DFT results

r2SCAN+rVV10 run on (101)-oriented α-cristobalite SiO2 capped with 4.9 OCH3 per nm² of surface, reaction OMe* + BuSH → SBu* + MeOH (BuSH = butanethiol), 1.63 nm² cell finished: H-O distance at the transition state (a bond that the reaction forms) = 0.98 Å, S-Si distance at the transition state (a bond that the reaction forms) = 2.29 Å, O-Si distance at the transition state (a bond that the reaction breaks) = 2.01 Å, H-S distance at the transition state (a bond that the reaction breaks) = 2.36 Å, lower bound on the transition state's imaginary frequency = 49 cm-1, zero-point correction to the transition-state energy (relative to the separated reactants) = 0.12 eV